Task: estimate the r²SCAN result for Ca3Y2Ti3O12 (space group Ia-3d).
Answer: rigidity modulus 47 GPa and Young's modulus of elasticity 124 GPa

Q: What does r²SCAN give for the (010) surface of Zr4BN (space group Cmmm)?
A: The WF is 3.03 eV.

Task: estimate the r²SCAN result for Cs3Al11O18 (space group P-3m1, trigonal).
Answer: net magnetization 0.00 μ_B/atom

Q: What does HSE give for CaLa2Co2ThO8 (space group P4/mmm, tetragonal)?
A: The theoretical minimum vertical gap between the valence and conduction bands is 3.10 eV, the D_calc is 6.84 g cm⁻³ and the energy above the convex hull of competing phases is 60 meV atom⁻¹.

Q: What does r2SCAN+rVV10 give for RbLuO2 (space group P6_3/mmc, hexagonal)?
A: The formation enthalpy is -3.01 eV per atom.

Task: estimate the r²SCAN result for Ta2Si (space group I4/mcm, tetragonal).
Answer: D_calc 13.49 g cm⁻³, energy above the convex hull of competing phases -4 meV atom⁻¹, cohesive energy (E_coh) 7.47 eV per atom and D(EF) 0.47 per eV per atom
Experiment gives it a density of 13.54 g/cm³ (tetragonal, X-ray density).

Q: What does r²SCAN give for Ca2MoRe2O12 (space group C2/c, monoclinic)?
A: The rigidity modulus is 25 GPa and the Young's modulus of elasticity is 63 GPa.

Task: estimate the HSE result for Mg6Zn14MoTe3O32 (space group C2).
Answer: formation enthalpy -1.74 eV per atom

Q: What does r²SCAN give for Sc10C3O8 (space group P-1)?
A: The rigidity modulus is 118 GPa and the Young's modulus of elasticity is 285 GPa.

Q: What does r2SCAN+rVV10 give for CsBa6HfRu4O18 (space group R3m, rhombohedral)?
A: The D_calc is 6.38 g cm⁻³, the energy above the convex hull of competing phases is 24 meV atom⁻¹ and the cohesive energy (E_coh) is 5.66 eV per atom.

Q: What does r²SCAN give for B6AsP5 (space group C2, monoclinic)?
A: The formation enthalpy is -0.42 eV per atom.

Task: estimate the r2SCAN+rVV10 result for Mo3Sb6As (space group I4/mmm).
Answer: net magnetization 0.00 μ_B/atom

Q: What does r2SCAN+rVV10 give for GaVI2Cl (space group Cmcm)?
A: The average electron effective mass is 1.88 m0.

Q: What does r²SCAN give for the (100) surface of ZnAl3 (space group Pm-3m)?
A: The surface energy γ is 1.01 J/m2.

Q: What does r²SCAN give for Ba8Ga4HfTiTe2O24 (space group C2/m, monoclinic)?
A: The cell volume per atom is 13.3 Å³ per atom.

Q: What does HSE give for InO (space group I4/mmm)?
A: The theoretical minimum vertical gap between the valence and conduction bands is 1.64 eV.

Task: estimate the r²SCAN result for TaIrSi (space group F-43m).
Answer: rigidity modulus 94.7 GPa and Young's modulus of elasticity 250 GPa

Task: estimate the r²SCAN result for Sc2Hf3O3 (space group P6_3/mmc, hexagonal).
Answer: net magnetization 0.00 μ_B/atom

Q: What does r2SCAN+rVV10 give for the (0001) surface of PbCdTeO6 (space group P312)?
A: The depth of the valence band maximum below the vacuum level in semilocal DFT is 7.89 eV and the electron affinity (semilocal DFT) is 6.69 eV.

Q: What does r²SCAN give for Ga2Si2O7 (space group P2_1/c, monoclinic)?
A: The net magnetization is 0.00 μ_B/atom.

Q: What does RPBE give for the (001) surface of CoPd2Pt2 (space group P2/m)?
A: The RPBE molecular adsorption energy of O2 is -0.28 eV.

Task: estimate the r²SCAN result for Rh20As3P8 (space group P4/mmm, tetragonal).
Answer: rigidity modulus 67 GPa and Young's modulus of elasticity 180 GPa

Q: What does r2SCAN+D4 give for HfTaSe4 (space group P2/m, monoclinic)?
A: The rigidity modulus is 25 GPa and the Young's modulus of elasticity is 61 GPa.

Task: estimate the r²SCAN result for CaNi5Pt42 (space group P-6m2, hexagonal).
Answer: net magnetization 0.31 μ_B/atom